When a neutral Bi-on-Te antisite (site 1 of 2) in Y6Ge2BiTe3 in C2/m (36-atom cell, from the pure elements) is calculated with optB88-vdW (remark: doubtful: it includes the strain energy of another functional's geometry), the formation energy is 1.4 eV.

We ran hybrid DFT (HSE06) on the fluorite cerium dioxide (1 1 1) surface (15.6 Å film) and found that its surface energy is 0.8 J/m2. As measured, CeO2 (Fm-3m) has a mean surface energy of 1.16 J/m² (surface enthalpy, anhydrous surface, averaged over facets, calorimetry on nanoparticles).

We ran HSEsol on the Cs1 La1 Te2 (11-20) surface in #166 (11.7 Å film) and found that its calculated smallest direct gap is 2.002 eV.

When Ge2 La1 Ni1 in #63 is calculated with DFT-PBEsol, the density of states within about 0.2 eV of the Fermi level is 0.465 states/eV per atom.

When a neutral aluminum vacancy (site 5 of 5) in Al9 Cu4 Pt2 in #146 (30-atom cell, from the pure elements) is calculated with r²SCAN-L (remark: doubtful: it includes the strain energy of another functional's geometry), the formation energy is 1.1 eV.

We ran HSE06+D3(BJ) on a neutral chlorine self-interstitial in Cl3 Li1 Zn1 in #12 (30-atom cell) and found that its calculated widest gap near the Fermi level is 3.555 eV, its calculated gap between filled and empty levels is 1.926 eV, its net spin moment of the cell is 1 μB and its largest spin moment on one atom is 0.493 μB.

When the Ge3 Sn1 (0 1 0) surface in #44 (6.8 Å film, hydrogen-capped) is calculated with HISS, the calculated band gap is 0.8 eV.

When Rb6HgS4 in P63mc is calculated with DFT (LDA), the calculated widest gap near the Fermi level is 1.424 eV and the calculated gap between filled and empty levels is 1.424 eV.

We ran GAM on the As2 La2 Pt1 (10-10) surface in #194 (3.8 Å film) (remark: doubtful: it includes the strain energy of another functional's geometry) and found that its surface energy is 0.8 J/m2.

We ran DFT (r2SCAN) on a neutral indium vacancy in In1 Sn4 Sr1 in #71 (24-atom cell) and found that its density of states within about 0.4 eV of the Fermi level is 0.386 states/eV per atom.

We ran r²SCAN+rVV10 on a gold-for-antimony substitution in Sb2 Se2 Te1 in #166 (1 in 26) and found that its substitution energy is 1.3 eV.

We ran DFT (r2SCAN) on Cr substituting for V in CaV2O6 in C2/m (16.7% Cr) and found that its net spin moment of the cell is 1 μB and its largest spin moment on one atom is 0.823 μB.

When the Cl1 Fr2 H1 (11-20) surface in #166 (14.2 Å film) is calculated with hybrid DFT (HSE06), the distance between the film's outermost nuclei is 12.21 Å and the shortest distance between two atoms is 3.062 Å.

We ran hybrid DFT (HSE06) on a zirconium-for-lanthanum substitution in Bi5 Hf1 La3 in #193 (1 in 12) (remark: doubtful) and found that its density of states within about 0.4 eV of the Fermi level is 0.248 states/eV per atom.

We ran DFT (r2SCAN) on the (10-10) surface of SrLa2Cu6 in P6/mmm (6.4 Å film) and found that its mean distance to the nearest neighbour is 2.650 Å, its distance between the film's outermost nuclei is 4.170 Å and its shortest distance between two atoms is 2.439 Å.

We ran MS-PBEl on the (010) surface of RbSr2TaO5 in Immm (12.5 Å film) and found that its electron affinity is 2.4 eV.